DFT results

With optB88-vdW, we obtain for Fe3NiB4 (Pm) a magnetization M of 0.30 μB/atom.